[HSE06 at r2SCAN's lattice] β-trisilicon tetranitride in #176, interstitial oxygen, defect charge +1, C1 point symmetry: length of the defect's O-N bond = 1.292 angstrom